Relaxed structures from a DFT study of these cases:
- C on O's site with added F near the interface of amorphous SiO2 on amorphous InGaZnO4
- C on O's site near the interface of amorphous SiO2 on amorphous InGaZnO4

They can include metastable forms and reference structures, such as a clean host or a free molecule. Learned potentials proposed many of the starting structures, and made any amorphous part.

A periodic cell (CGa20In20O149Si35Zn20, charge +3, net moment 1 μB), relaxed in r2SCAN:
245
Lattice="11 0 0 0 11 0 0 0 26.3236" pbc="T T T"
O 4.771 10.287 0.036
Si 9.339 10.1 0.145
O 7.67 10.081 0.202
Zn 0.491 5.721 0.429
O 6.71 1.892 0.51
O 1.601 7.42 0.523
O 9.914 0.562 0.624
Zn 8.78 2.165 0.649
O 4.581 3.696 0.65
O 2.015 2.402 0.703
Ga 6.235 0.153 0.801
O 9.574 5.982 0.847
O 2.023 10.303 0.753
In 5.397 5.79 0.902
O 6.643 7.574 1.233
O 10.039 9.031 1.156
In 0.875 0.804 1.574
Zn 2.926 3.717 1.944
In 8.815 7.461 1.926
Ga 1 8.659 1.898
O 1.091 4.769 2.094
O 9.117 3.288 2.167
O 6.21 10.662 2.558
O 4.471 5.535 2.731
Zn 6.024 8.697 2.701
Ga 10.764 3.658 2.86
O 2.638 8.511 2.881
O 10.895 7.459 3.042
O 0.547 2.018 3.223
O 5.937 2.821 3.211
O 0.686 10.227 3.154
O 3.382 0.497 3.478
Zn 7.86 2.666 3.456
Zn 3.766 7.161 3.635
O 8.132 8.471 3.61
Ga 5.674 4.556 3.807
Zn 0.9 5.963 3.753
O 2.88 3.432 3.916
Zn 7.806 10.316 3.935
O 7.177 5.628 3.97
Ga 2.418 9.974 4.019
In 5.349 0.994 4.077
O 8.651 0.997 4.085
O 5.287 8.159 4.368
O 10.521 4.594 4.488
In 10.694 0.67 4.639
Ga 2.708 1.797 4.72
In 10.068 8.253 4.791
O 2.486 6.257 4.886
Zn 6.953 7.333 5.088
O 6.48 10.764 5.345
Ga 3.092 4.583 5.388
O 1.643 0.501 5.474
O 7.435 3.146 5.479
O 4.92 4.673 5.515
In 8.545 4.935 5.46
O 2.85 9.123 5.674
O 9.809 10.059 5.699
O 4.262 1.758 5.812
O 8.793 6.975 5.887
Zn 5.107 9.368 6.034
O 10.21 1.964 6.245
O 0.396 7.346 6.196
In 8.09 1.202 6.271
Zn 0.043 3.735 6.283
Ga 2.231 7.511 6.453
O 1.961 3.763 6.565
Ga 5.838 3.525 6.713
O 6.267 7.957 6.994
O 9.689 4.847 7.322
In 2.164 10.553 7.306
O 6.353 1.788 7.464
O 6.862 4.916 7.489
Ga 10.12 6.767 7.473
O 3.39 6.599 7.62
O 4.385 10.323 7.648
Ga 4.554 1.254 7.695
Zn 9.935 9.964 7.662
Zn 5.424 6.362 7.936
O 7.979 10.685 7.923
O 4.404 3.43 8.02
Ga 7.483 8.835 8.07
Zn 10.619 1.786 8.26
Ga 2.498 3.271 8.312
O 9.234 8.224 8.301
O 1.751 8.744 8.27
O 0.341 0.01 8.374
O 2.719 1.381 8.352
O 8.736 2.27 8.391
Ga 8.121 4.04 8.568
O 0.445 6.302 8.816
O 0.673 3.318 8.952
Ga 7.278 1.208 9.098
In 2.293 7.099 9.404
Ga 10.806 4.804 9.623
O 5.091 1.012 9.671
O 6.731 8.923 9.779
In 4.882 9.879 9.75
O 6.908 3.221 9.859
O 8.966 5.093 9.857
Zn 0.864 9.636 9.9
Zn 5.048 3.25 9.956
C 5.29 6.306 10.026
O 3.132 3.376 10.271
O 4.112 6.47 10.548
In 2.981 1.265 10.608
O 2.912 10.214 10.554
O 7.687 0.519 10.784
O 10.318 10.291 10.858
O 6.167 6.237 10.979
In 8.35 9.5 11.104
O 1.582 8.121 11.211
Ga 8.056 5.831 11.293
O 9.698 2.531 11.364
O 0.418 5.038 11.388
Zn 1.783 3.703 11.598
Ga 10.496 0.925 11.717
In 7.676 2.462 11.687
O 8.863 7.411 11.676
O 1.221 1.696 11.801
O 4.723 8.631 12.096
O 5.664 2.465 12.248
Ga 4.678 6.797 12.543
Zn 10.111 4.011 12.612
O 7.884 4.497 12.559
In 0.615 6.881 12.553
In 2.809 9.584 12.62
O 3.517 0.902 12.794
O 4.676 5.056 13.214
O 2.689 6.505 13.183
O 7.637 9.371 13.225
O 9.812 0.114 13.341
Si 4.97 1.433 13.345
O 5.92 0.118 13.483
O 2.302 3.84 13.467
Zn 8.805 7.871 13.587
Ga 5.747 9.238 13.59
O 10.293 5.698 13.71
O 10.68 8.495 13.655
O 1.312 10.568 13.78
Si 3.182 5.108 13.935
Zn 7.842 0.197 14.031
In 1.74 1.803 14.002
O 10.704 2.722 14.023
O 8.031 2.174 14.124
In 6.282 3.789 14.089
O 6.032 7.348 14.062
Si 10.806 10.047 14.113
O 3.982 9.322 14.491
O 4.898 2.332 14.659
Si 9.398 2.624 14.969
Si 9.652 5.583 15.197
O 8.405 6.718 15.157
Si 6.719 6.625 15.399
O 9.018 4.129 15.468
O 3.28 5.409 15.498
O 6.355 5.109 15.579
O 10.295 10.125 15.659
O 2.011 2.066 15.966
Si 3.938 9.744 16.081
O 9.687 1.642 16.212
O 5.338 10.553 16.238
O 10.799 5.882 16.255
O 7.837 10.873 16.34
O 2.632 10.588 16.457
Si 9.449 0.097 16.642
O 6.38 7.476 16.717
Si 2.36 1.051 17.149
Si 3.447 5.041 17.068
O 4.015 8.499 17.086
Si 6.447 0.198 17.204
O 4.289 3.692 17.165
O 6.207 1.785 17.369
O 1.929 4.944 17.645
Si 0.433 5.562 17.709
Si 5.113 7.522 17.758
O 4.335 6.122 17.892
O 3.691 1.369 18.039
Si 4.871 2.476 18.018
O 1.137 0.984 18.198
O 9.81 10.813 18.169
O 0.492 7.027 18.377
O 10.443 4.572 18.523
O 6.485 10.521 18.665
Si 10.817 0.74 19.071
O 5.739 8.064 19.159
O 9.957 2.086 19.333
O 5.302 2.993 19.494
O 2.585 8.08 19.636
Si 10.23 3.6 19.802
Si 1.133 7.38 19.8
Si 5.874 9.562 19.82
O 4.355 9.93 20.258
O 3.058 3.96 20.412
O 0.216 0.031 20.453
O 1.327 6.02 20.635
O 0.162 8.401 20.581
O 0.568 3.529 20.692
Si 4.632 3.804 20.71
O 9.014 4.154 20.748
O 5.197 5.321 20.872
Si 3.338 8.833 20.863
Si 1.73 4.54 21.103
O 6.728 9.713 21.18
Si 0.617 9.756 21.35
O 2.203 9.641 21.689
O 4.079 7.676 21.752
O 4.85 3.001 22.101
Si 5.002 6.385 22.075
Si 8.74 3.963 22.327
O 6.493 6.898 22.414
O 7.423 3.091 22.608
O 1.916 4.626 22.703
Si 6.756 10.347 22.695
O 6.052 0.804 22.787
O 10.853 9.844 22.751
Si 6.021 2.39 23.026
O 10.069 3.332 22.994
O 8.902 8.041 22.961
O 8.334 10.616 23.008
O 8.533 5.399 23.161
O 4.357 5.552 23.345
Si 7.822 6.898 23.288
Si 9.44 9.522 23.409
O 6.127 9.347 23.781
Si 2.916 5.004 23.893
Si 10.542 3.33 24.541
O 5.694 2.741 24.591
O 2.348 6.277 24.745
O 0.72 2.241 24.764
O 2.957 3.649 24.815
O 7.493 6.929 24.896
O 9.72 9.604 24.997
O 2.976 0.865 25.145
O 10.894 4.82 25.105
O 2.889 9.027 25.057
O 9.124 3.055 25.338
Si 2.223 2.312 25.399
In 8.667 5.18 25.542
In 6.151 8.504 25.606
Si 2.781 7.521 25.692
Si 3.158 10.415 25.897
Si 5.877 3.157 26.14
O 4.353 7.242 26.142
O 6.814 4.513 26.298

A periodic cell (CGa20In20O149Si35Zn20, charge +3, net moment 1 μB), relaxed in r2SCAN:
245
Lattice="11 0 0 0 11 0 0 0 26.3236" pbc="T T T"
O 4.779 10.242 0.13
Si 9.349 10.065 0.151
O 7.658 9.925 0.259
O 6.773 1.86 0.391
O 9.804 0.527 0.512
O 1.614 7.444 0.507
Zn 8.883 2.134 0.611
O 4.699 3.695 0.574
Zn 0.488 5.774 0.605
Ga 6.324 0.138 0.749
O 2.218 2.47 0.771
O 2.109 10.363 0.824
In 5.441 5.754 0.857
O 9.571 6.004 1.004
O 6.615 7.465 1.18
O 10.065 9.012 1.197
In 8.62 7.574 1.831
Ga 1.005 8.724 1.849
Zn 3.085 3.844 1.979
In 1.938 0.964 2.204
O 9.147 3.184 2.216
O 1.154 4.71 2.212
O 6.124 10.795 2.529
O 4.393 5.385 2.666
Zn 4.714 9.365 2.652
O 2.857 8.439 2.807
Ga 10.793 3.578 2.867
O 0.15 7.463 3.079
O 6.116 2.821 3.192
O 0.834 10.225 3.178
O 3.57 10.952 3.319
O 0.587 2.015 3.419
Zn 7.967 2.416 3.49
O 3.282 2.588 3.532
Zn 3.816 6.98 3.705
O 8.266 8.527 3.658
Ga 5.642 4.496 3.756
O 7.105 5.608 3.92
Zn 0.947 5.887 3.885
Zn 7.485 10.264 3.859
In 5.103 1.204 4.006
Ga 2.372 9.78 4.114
O 8.669 0.763 4.268
O 5.258 8.227 4.265
O 10.479 4.503 4.511
In 10.756 0.573 4.703
In 10.088 8.143 4.724
Zn 6.964 7.412 4.803
O 2.567 6.156 4.976
Ga 2.665 2.225 5.218
In 8.499 4.891 5.327
O 6.245 10.905 5.313
O 1.853 0.608 5.509
O 4.901 4.587 5.467
O 7.42 3.072 5.585
O 2.847 9.05 5.7
O 8.728 6.911 5.834
O 10.704 9.777 5.758
O 4.382 1.905 6.019
Zn 5.119 9.34 5.972
O 0.345 6.971 6.072
Zn 10.935 3.598 6.264
Ga 3.304 5.005 6.303
In 7.986 1.131 6.361
O 10.168 1.82 6.373
O 1.97 3.586 6.384
Ga 2.067 7.529 6.429
Ga 5.762 3.384 6.655
O 6.321 8.003 6.951
O 9.553 4.721 7.273
In 2.147 10.492 7.292
O 3.381 6.51 7.448
Ga 10.091 6.587 7.408
O 8.303 10.445 7.521
O 6.677 4.784 7.618
Zn 10.15 9.724 7.6
O 6.29 1.819 7.701
O 4.349 10.114 7.701
Ga 4.667 0.94 7.76
Zn 5.558 6.434 7.755
O 4.089 3.976 7.934
O 1.665 8.577 8.048
Ga 7.614 8.799 8.008
O 9.311 8.025 8.312
O 2.879 1.348 8.351
Zn 10.435 1.607 8.36
Ga 2.436 3.149 8.373
O 0.416 10.943 8.434
O 8.599 2.221 8.646
Ga 8.104 4.024 8.563
O 0.568 6.06 8.683
O 0.639 3.17 8.915
In 2.252 7.118 9.368
Ga 6.955 1.547 9.565
O 5.156 0.757 9.736
Ga 10.884 4.684 9.672
O 6.952 9.245 9.703
Zn 4.952 4.155 9.781
O 9.056 5.035 9.83
O 6.538 6.53 9.839
O 4.417 7.217 9.819
In 4.88 9.595 9.914
Zn 0.836 9.813 10.026
O 6.694 3.376 10.085
O 3.196 3.332 10.299
O 2.784 10.178 10.438
C 5.331 6.425 10.453
In 3.145 1.216 10.598
O 10.274 10.66 10.839
Ga 8.114 6.162 10.916
O 1.409 8.151 11.05
In 8.365 9.851 11.118
O 7.609 0.874 11.187
O 0.594 5.077 11.347
O 9.636 2.821 11.598
O 9.082 7.559 11.589
Zn 2.021 3.759 11.721
Ga 10.48 1.196 11.877
O 1.304 1.821 11.986
O 4.78 8.903 11.962
In 7.569 2.967 12.074
O 7.269 5.205 12.276
Ga 5.637 6.163 12.445
In 0.278 7.028 12.372
O 3.753 0.585 12.488
In 2.802 9.408 12.581
Zn 10.6 4.019 12.784
O 5.629 2.623 12.898
O 7.589 9.446 13.112
O 4.3 5.19 13.236
O 9.846 0.179 13.382
Si 4.861 1.269 13.423
O 2.17 6.889 13.38
Zn 8.691 7.928 13.546
Ga 5.705 9.263 13.514
O 2.041 4.148 13.63
O 10.168 5.7 13.654
O 10.554 8.566 13.681
O 1.355 10.525 13.762
O 5.922 0.149 13.876
Zn 7.872 0.317 13.889
Si 2.832 5.551 13.938
O 6.155 7.317 13.948
O 8.112 2.244 14.119
Si 10.826 10.091 14.145
In 1.763 1.835 14.191
O 10.76 2.688 14.191
O 4.007 9.276 14.49
O 3.967 1.953 14.63
In 5.04 3.731 14.731
Si 9.388 2.656 15.062
Si 9.654 5.611 15.193
O 8.41 6.744 15.182
O 6.431 5.005 15.3
Si 6.744 6.548 15.317
O 3.308 5.586 15.507
O 9.071 4.169 15.558
O 10.345 10.212 15.698
Si 3.914 9.661 16.084
O 1.667 1.989 16.196
O 10.845 5.929 16.21
O 9.575 1.674 16.322
O 5.323 10.379 16.41
O 7.824 10.828 16.401
O 2.663 10.584 16.471
O 6.286 7.337 16.63
Si 9.423 0.106 16.69
O 4.289 3.72 16.899
O 3.9 8.348 17.018
Si 3.405 5.121 17.066
Si 6.438 0.174 17.225
O 6.09 1.778 17.176
Si 2.272 0.968 17.259
O 1.917 4.924 17.621
Si 0.413 5.569 17.689
Si 5.079 7.497 17.726
Si 4.83 2.512 17.919
O 3.617 1.481 18.043
O 4.356 6.059 17.966
O 9.783 10.772 18.21
O 1.21 0.699 18.433
O 0.506 7.014 18.386
O 10.447 4.554 18.485
O 6.491 10.691 18.762
O 5.764 8.161 19.036
Si 10.783 0.645 19.166
O 10.012 2.061 19.3
O 5.317 3.178 19.292
O 2.598 8.069 19.636
Si 10.291 3.57 19.775
Si 1.153 7.359 19.815
Si 5.878 9.614 19.819
O 4.345 9.946 20.226
O 3.128 3.961 20.416
O 0.657 3.487 20.616
Si 4.718 3.871 20.635
O 1.369 5.987 20.62
O 0.18 8.361 20.612
O 0.029 10.98 20.601
O 9.114 4.123 20.756
O 5.235 5.397 20.812
Si 3.34 8.851 20.856
Si 1.78 4.511 21.1
O 6.709 9.661 21.194
Si 0.594 9.711 21.42
O 4.11 7.711 21.74
O 2.201 9.667 21.663
O 5.067 2.995 21.937
Si 5.021 6.408 22.065
Si 8.864 3.928 22.345
O 6.505 6.889 22.444
O 7.607 2.963 22.589
O 1.932 4.586 22.698
Si 6.787 10.301 22.714
O 6.106 0.773 22.765
O 8.931 7.976 22.883
O 10.911 9.725 22.86
Si 6.151 2.366 22.96
O 10.227 3.399 23.031
O 8.376 10.536 23.001
O 8.557 5.353 23.129
O 4.36 5.528 23.282
Si 7.866 6.841 23.271
Si 9.454 9.421 23.439
O 6.137 9.346 23.826
Si 2.927 5.011 23.886
O 5.764 2.785 24.488
Si 10.631 3.392 24.607
O 2.363 6.321 24.673
O 3.006 3.677 24.827
O 0.792 2.299 24.864
O 7.584 6.909 24.879
O 9.648 9.407 25.032
O 2.881 9.054 25.07
O 3.049 0.886 25.182
O 10.963 4.88 25.214
O 9.188 3.123 25.34
Si 2.301 2.336 25.464
In 8.758 5.227 25.62
In 6.201 8.442 25.633
Si 2.787 7.528 25.668
Si 3.185 10.423 25.919
Si 5.981 3.156 26.05
O 4.346 7.217 26.12
O 6.906 4.505 26.242

A periodic cell (CGa20In20O149Si35Zn20, charge +3, net moment 1 μB), relaxed in r2SCAN:
245
Lattice="11 0 0 0 11 0 0 0 26.3236" pbc="T T T"
Si 9.355 10.07 0.141
O 4.786 10.238 0.123
O 7.665 9.924 0.263
O 6.773 1.856 0.392
O 9.812 0.533 0.494
O 1.617 7.443 0.514
Zn 8.884 2.134 0.604
O 4.701 3.697 0.573
Zn 0.499 5.768 0.585
Ga 6.326 0.133 0.751
O 2.221 2.464 0.767
O 2.123 10.364 0.829
In 5.448 5.751 0.867
O 9.584 6.001 0.985
O 6.625 7.461 1.178
O 10.078 9.021 1.187
In 8.64 7.577 1.799
Ga 1.001 8.725 1.856
Zn 3.082 3.841 1.974
In 1.946 0.963 2.211
O 9.143 3.187 2.207
O 1.152 4.708 2.2
O 6.113 10.78 2.529
O 4.382 5.383 2.667
Zn 4.697 9.36 2.655
O 2.849 8.438 2.815
Ga 10.79 3.578 2.858
O 0.132 7.471 3.087
O 6.093 2.808 3.178
O 0.834 10.231 3.176
O 3.567 10.94 3.344
O 0.583 2.016 3.409
Zn 7.951 2.421 3.469
O 3.278 2.582 3.531
O 8.256 8.527 3.622
Zn 3.789 6.97 3.716
Ga 5.622 4.48 3.757
O 7.109 5.567 3.874
Zn 0.944 5.889 3.865
Zn 7.486 10.268 3.853
In 5.104 1.191 4.011
Ga 2.356 9.774 4.13
O 8.665 0.769 4.25
O 5.242 8.213 4.28
O 10.479 4.507 4.5
In 10.753 0.581 4.698
Zn 6.952 7.383 4.689
In 10.038 8.127 4.732
O 2.542 6.162 4.98
Ga 2.667 2.235 5.224
In 8.499 4.868 5.312
O 6.252 10.892 5.317
O 1.849 0.617 5.514
O 4.907 4.619 5.48
O 7.396 3.062 5.552
O 2.803 9.033 5.719
O 10.658 9.779 5.737
O 8.633 6.893 5.825
O 4.39 1.907 6.017
Zn 5.101 9.333 5.971
O 0.263 6.965 6.074
In 7.994 1.15 6.341
Zn 10.961 3.624 6.261
Ga 3.312 5.051 6.338
O 10.165 1.853 6.354
O 1.989 3.594 6.391
Ga 1.971 7.532 6.444
Ga 5.734 3.368 6.648
O 6.336 8.116 7.013
O 9.554 4.717 7.27
In 2.158 10.509 7.3
Ga 10.053 6.587 7.447
O 3.111 6.476 7.509
O 6.765 4.701 7.602
Zn 10.205 9.724 7.605
O 8.366 10.535 7.566
O 6.305 1.817 7.702
O 4.337 10.121 7.693
Ga 4.681 0.94 7.771
Zn 6.148 6.445 7.761
O 4.13 3.983 7.928
Ga 7.635 8.931 8.037
O 1.559 8.631 8.07
Zn 10.453 1.63 8.34
O 9.281 8.057 8.297
O 2.899 1.368 8.354
Ga 2.461 3.17 8.371
O 0.432 10.992 8.433
Ga 8.161 3.974 8.591
O 8.624 2.194 8.677
O 0.457 6.137 8.751
O 0.657 3.209 8.905
In 2.209 7.143 9.36
Ga 6.962 1.536 9.575
O 5.167 0.747 9.736
Ga 10.887 4.695 9.699
O 6.962 9.29 9.737
Zn 4.965 4.182 9.775
O 9.052 5.033 9.849
O 6.54 6.543 9.823
O 4.401 7.243 9.839
In 4.877 9.581 9.921
Zn 0.845 9.825 10.009
O 6.7 3.371 10.086
O 3.211 3.343 10.297
C 5.301 6.438 10.43
O 2.794 10.185 10.43
In 3.155 1.223 10.595
O 10.289 10.662 10.843
Ga 8.111 6.17 10.926
O 1.419 8.167 11.07
O 7.616 0.886 11.207
In 8.381 9.869 11.155
O 0.613 5.083 11.364
O 9.648 2.835 11.605
O 9.078 7.566 11.597
Zn 2.044 3.765 11.727
Ga 10.489 1.205 11.873
O 1.314 1.83 11.987
O 4.783 8.901 11.974
In 7.575 2.972 12.079
O 7.254 5.214 12.271
Ga 5.625 6.18 12.432
In 0.28 7.035 12.378
O 3.762 0.586 12.483
In 2.801 9.407 12.579
Zn 10.622 4.022 12.798
O 5.631 2.629 12.9
O 7.592 9.452 13.137
O 4.292 5.202 13.226
O 9.845 0.185 13.377
Si 4.863 1.274 13.422
O 2.163 6.899 13.4
Ga 5.704 9.268 13.527
O 2.04 4.154 13.637
Zn 8.692 7.93 13.558
O 10.164 5.705 13.655
O 10.553 8.574 13.683
O 1.356 10.534 13.762
O 5.921 0.156 13.885
Zn 7.87 0.325 13.91
Si 2.83 5.558 13.943
O 6.151 7.319 13.948
O 8.115 2.251 14.125
Si 10.825 10.101 14.143
In 1.765 1.833 14.196
O 10.764 2.688 14.201
O 4.004 9.281 14.495
O 3.963 1.96 14.625
In 5.032 3.74 14.725
Si 9.391 2.661 15.069
Si 9.653 5.616 15.195
O 8.408 6.746 15.186
O 6.432 5.004 15.298
Si 6.74 6.548 15.314
O 3.322 5.584 15.508
O 9.075 4.174 15.564
O 10.345 10.221 15.696
Si 3.913 9.663 16.09
O 1.671 1.992 16.202
O 10.848 5.937 16.209
O 9.574 1.68 16.329
O 5.323 10.38 16.416
O 7.825 10.83 16.402
O 2.662 10.585 16.478
O 6.284 7.336 16.628
Si 9.425 0.111 16.693
O 4.293 3.719 16.902
O 3.899 8.348 17.022
Si 3.41 5.12 17.068
Si 6.44 0.175 17.228
O 6.094 1.779 17.18
Si 2.274 0.971 17.265
O 1.919 4.926 17.617
Si 0.415 5.573 17.687
Si 5.079 7.497 17.728
Si 4.833 2.512 17.922
O 3.621 1.481 18.047
O 4.357 6.058 17.971
O 9.786 10.774 18.212
O 1.213 0.704 18.44
O 0.51 7.016 18.387
O 10.449 4.556 18.483
O 6.496 10.691 18.765
O 5.767 8.161 19.036
Si 10.784 0.648 19.169
O 10.011 2.063 19.302
O 5.32 3.179 19.295
O 2.601 8.071 19.637
Si 10.291 3.574 19.773
Si 1.156 7.361 19.816
Si 5.881 9.613 19.819
O 4.349 9.947 20.226
O 3.128 3.96 20.417
O 0.657 3.491 20.615
Si 4.718 3.87 20.637
O 1.372 5.989 20.621
O 0.183 8.364 20.61
O 0.029 10.983 20.605
O 9.114 4.128 20.752
O 5.234 5.397 20.814
Si 3.343 8.853 20.857
Si 1.781 4.513 21.101
O 6.711 9.658 21.195
Si 0.597 9.713 21.42
O 4.111 7.713 21.742
O 2.204 9.671 21.663
O 5.065 2.994 21.94
Si 5.021 6.408 22.067
Si 8.865 3.927 22.34
O 6.506 6.888 22.443
O 7.607 2.964 22.583
O 1.933 4.589 22.7
Si 6.79 10.3 22.714
O 6.109 0.772 22.765
O 8.932 7.974 22.877
O 10.914 9.723 22.861
Si 6.152 2.365 22.96
O 10.228 3.393 23.022
O 8.38 10.536 22.997
O 8.559 5.351 23.129
O 4.36 5.53 23.285
Si 7.867 6.84 23.269
Si 9.455 9.419 23.434
O 6.144 9.345 23.828
Si 2.929 5.008 23.889
O 5.769 2.785 24.488
Si 10.635 3.385 24.598
O 2.367 6.315 24.685
O 3.009 3.672 24.825
O 0.796 2.292 24.857
O 7.588 6.908 24.878
O 9.644 9.401 25.027
O 2.884 9.05 25.073
O 3.053 0.881 25.178
O 10.969 4.872 25.201
O 9.19 3.118 25.33
Si 2.304 2.33 25.461
In 8.76 5.219 25.609
In 6.201 8.439 25.634
Si 2.792 7.526 25.676
Si 3.19 10.421 25.918
Si 5.984 3.154 26.051
O 4.35 7.216 26.13
O 6.911 4.501 26.245

A periodic cell (CGa20In20O149Si35Zn20, charge +3, net moment 1 μB), relaxed in r2SCAN:
245
Lattice="11 0 0 0 11 0 0 0 26.3236" pbc="T T T"
Si 9.333 10.111 0.125
O 4.738 10.273 0.129
O 7.64 9.966 0.227
O 6.747 1.897 0.45
O 9.786 0.563 0.532
Zn 0.466 5.798 0.544
O 1.573 7.478 0.516
Zn 8.861 2.164 0.604
O 4.667 3.738 0.599
Ga 6.291 0.16 0.734
O 2.168 2.511 0.758
In 5.401 5.795 0.864
O 2.075 10.399 0.85
O 9.559 6.042 0.973
O 6.593 7.496 1.161
O 10.036 9.046 1.171
In 8.602 7.597 1.806
Ga 0.938 8.767 1.842
Zn 3.038 3.882 1.962
In 1.905 1.02 2.206
O 9.099 3.285 2.165
O 1.112 4.768 2.188
O 6.058 10.81 2.513
Zn 4.643 9.395 2.647
O 4.324 5.439 2.669
Ga 10.734 3.655 2.848
O 2.775 8.473 2.821
O 0.054 7.545 3.105
O 6.016 2.868 3.168
O 0.75 10.262 3.207
O 0.521 2.08 3.377
Zn 7.882 2.548 3.41
O 3.52 10.969 3.357
O 3.198 2.585 3.493
O 8.176 8.55 3.613
Zn 3.714 7.005 3.716
Ga 5.571 4.54 3.755
Zn 0.87 5.955 3.822
Zn 7.48 10.321 3.784
O 7.038 5.642 3.921
In 5.069 1.226 4.005
O 8.585 0.885 4.149
Ga 2.3 9.813 4.119
O 5.155 8.259 4.288
O 10.411 4.602 4.487
In 10.666 0.642 4.631
In 9.977 8.241 4.739
Zn 6.886 7.445 4.759
O 2.44 6.198 4.989
Ga 2.582 2.224 5.185
O 6.267 10.92 5.29
O 4.802 4.601 5.447
In 8.415 4.956 5.381
O 1.726 0.621 5.501
O 7.342 3.139 5.538
O 2.647 9.095 5.738
O 8.636 6.983 5.849
O 10.069 9.993 5.771
O 4.283 1.88 5.977
Zn 5.117 9.376 5.955
In 7.968 1.187 6.242
Zn 10.892 3.702 6.225
O 0.229 7.213 6.155
O 10.121 1.913 6.281
Ga 3.208 5.01 6.277
O 1.918 3.586 6.357
Ga 1.98 7.556 6.466
Ga 5.698 3.447 6.661
O 6.233 8.015 6.986
O 9.539 4.815 7.28
In 2.093 10.559 7.306
O 3.209 6.498 7.447
Ga 9.975 6.698 7.434
O 6.659 4.878 7.541
O 6.236 1.829 7.58
O 4.296 10.111 7.629
Ga 4.633 0.938 7.713
Zn 9.968 9.93 7.687
Zn 5.476 6.442 7.84
O 4.075 4.001 7.92
O 7.945 10.683 7.861
Ga 7.486 8.828 8.053
O 1.702 8.686 8.249
Zn 10.474 1.748 8.269
O 9.222 8.198 8.294
O 0.35 0.029 8.43
O 2.884 1.338 8.386
Ga 2.455 3.144 8.395
O 8.61 2.246 8.48
Ga 7.975 4.012 8.586
O 0.447 6.201 8.731
O 0.649 3.274 8.863
Ga 7.175 1.084 9.154
In 2.259 7.043 9.383
Ga 10.793 4.748 9.611
O 5.223 0.624 9.659
O 4.487 7.08 9.655
O 8.974 4.991 9.843
O 6.834 8.968 9.782
In 4.829 9.493 9.834
O 6.695 3.288 9.872
Zn 4.95 4.042 9.902
Zn 0.94 9.66 9.956
O 6.474 6.239 10.229
O 3.169 3.296 10.296
C 5.195 6.289 10.585
O 2.9 10.197 10.58
In 3.333 1.229 10.681
O 7.793 0.532 10.824
O 10.367 10.269 10.876
In 8.405 9.488 11.118
Ga 8.046 5.833 11.224
O 1.624 8.031 11.167
O 9.731 2.527 11.357
O 0.47 4.987 11.351
In 7.665 2.521 11.593
Zn 1.752 3.571 11.605
O 8.916 7.378 11.64
Ga 10.538 0.922 11.717
O 1.309 1.61 11.799
O 4.737 8.659 12.082
O 5.736 2.369 12.354
O 7.897 4.511 12.519
Ga 4.728 6.689 12.518
In 0.686 6.817 12.543
Zn 10.091 4.008 12.604
In 2.884 9.618 12.675
O 3.606 0.818 12.836
O 2.791 6.411 13.1
O 7.696 9.318 13.211
O 9.865 0.083 13.339
O 4.753 4.945 13.304
Si 5.047 1.351 13.442
O 2.34 3.782 13.458
O 5.987 0.037 13.582
Zn 8.87 7.812 13.55
O 10.747 8.453 13.619
Ga 5.803 9.171 13.59
O 10.353 5.669 13.706
O 1.355 10.526 13.801
Si 3.243 5.028 13.939
Zn 7.911 0.174 14.014
In 1.751 1.771 14.016
O 10.737 2.699 13.995
O 6.07 7.274 13.998
O 8.076 2.161 14.145
Si 10.844 9.999 14.109
In 6.331 3.69 14.165
O 4.04 9.263 14.514
O 4.923 2.242 14.751
Si 9.452 2.595 14.972
O 8.446 6.686 15.128
Si 9.706 5.563 15.198
Si 6.759 6.584 15.369
O 9.088 4.104 15.474
O 3.256 5.407 15.49
O 6.424 5.07 15.599
O 10.307 10.06 15.644
O 2.017 2.046 15.974
Si 3.984 9.719 16.101
O 9.767 1.593 16.191
O 10.843 5.889 16.255
O 5.379 10.52 16.279
O 2.679 10.581 16.433
O 7.877 10.864 16.351
Si 9.491 0.057 16.639
O 6.39 7.481 16.647
O 4.3 3.679 17.121
Si 3.471 5.039 17.061
O 4.027 8.476 17.107
Si 6.49 0.191 17.224
Si 2.399 1.032 17.152
O 6.244 1.782 17.361
O 1.965 4.967 17.664
Si 0.46 5.565 17.722
Si 5.158 7.51 17.741
O 4.399 6.098 17.866
O 3.732 1.367 18.028
Si 4.904 2.483 17.996
O 1.191 0.935 18.21
O 9.865 10.773 18.16
O 0.483 7.027 18.396
O 10.48 4.547 18.506
O 6.538 10.532 18.691
Si 10.858 0.71 19.072
O 5.807 8.06 19.125
O 10.001 2.063 19.298
O 5.337 3.041 19.451
O 2.587 8.057 19.643
Si 10.283 3.57 19.789
Si 1.133 7.368 19.822
Si 5.905 9.551 19.821
O 4.37 9.906 20.207
O 3.106 3.986 20.414
O 0.232 0.018 20.464
O 1.316 5.994 20.634
O 0.176 8.393 20.614
O 0.633 3.485 20.66
Si 4.685 3.836 20.691
O 9.082 4.121 20.743
O 5.24 5.355 20.859
Si 3.352 8.83 20.851
Si 1.76 4.525 21.106
O 6.721 9.687 21.202
Si 0.635 9.752 21.376
O 4.107 7.69 21.742
O 2.228 9.646 21.683
O 4.938 3.018 22.059
Si 5.029 6.401 22.077
Si 8.815 3.956 22.329
O 6.509 6.918 22.436
O 7.521 3.043 22.591
O 1.935 4.62 22.704
Si 6.76 10.337 22.715
O 6.076 0.805 22.768
O 10.874 9.855 22.776
O 8.935 8.034 22.88
Si 6.092 2.393 22.997
O 10.166 3.394 23.016
O 8.341 10.591 23.024
O 8.566 5.398 23.109
O 4.367 5.567 23.333
Si 7.876 6.886 23.254
Si 9.453 9.493 23.41
O 6.098 9.378 23.821
Si 2.923 5.038 23.895
O 5.745 2.773 24.544
Si 10.588 3.408 24.584
O 2.338 6.337 24.698
O 0.758 2.325 24.844
O 2.985 3.701 24.835
O 7.585 6.948 24.865
O 9.682 9.488 25.003
O 2.827 9.086 25.084
O 3.002 0.911 25.189
O 10.924 4.9 25.18
O 9.148 3.146 25.33
Si 2.262 2.366 25.454
In 8.722 5.248 25.604
In 6.178 8.462 25.613
Si 2.75 7.559 25.678
Si 3.142 10.454 25.928
Si 5.954 3.185 26.09
O 4.309 7.265 26.139
O 6.874 4.541 26.262
